DFT results

Formula & Space group & System & Theory & Remark & Highest Γ-point phonon frequency [1/cm] \\
\hline
Ta2MoAlN2 & P4/nmm & - & PET-MAD-S 1.6 (machine-learned potential) & without LO-TO splitting & 562 \\
MgLaRh4 & F-43m & - & PET-OMAD-S (machine-learned potential) & without LO-TO splitting & 268 \\
tetragonal ZrVGe & P4/nmm, tetragonal & - & r2SCAN & without LO-TO splitting & 313 \\
orthorhombic Mg$_{2}$Zn$_{2}$STe$_{3}$ & Pmm2, orthorhombic & - & HSE06 & without LO-TO splitting & 336 \\
tetragonal Ti$_{3}$Zn$_{2}$Al & P4/mmm, tetragonal & - & HSE06 & without LO-TO splitting & 310 \\
CaGaPO & P3m1 & - & r2SCAN & without LO-TO splitting & 559 \\
orthorhombic Cu$_{2}$HgSnSe$_{2}$Te$_{2}$ & Fmm2, orthorhombic & uniaxial strain ε = +0.5% along [010] & r2SCAN & without LO-TO splitting & 207 \\
tetragonal Hg$_{2}$GeTe$_{4}$ & I-4, tetragonal & [001]–[100] shear strain: +1.12% & r2SCAN & without LO-TO splitting & 229 \\